Simulation summary

reaction Ir(C2H4)2(Cp)* → Ir(cyclo[CCHCHCHCH])(C2H4)2* + H* on Ir(111) precovered with 1.2 (Cp) per nm², simulation cell of 1.61 nm² in the surface plane by optB88-vdW//rev-vdW-DF2 (remark: the same calculation in rev-vdW-DF2 missed its lab check on clean surfaces' barriers; any barrier to entering the layer is left out) -> transition-state energy referenced to the vapour-phase reactant -0.64 eV